DFT results

| formula | functional | remark | segregation energy from its most stable site in bulk Rh (negative if bound) [eV] |
|---|---|---|---|
| H diffusion along the fcc Rh Σ3[1-10](111) STGB | PBEsol | the same calculation in r2SCAN missed its lab check | 0.01 |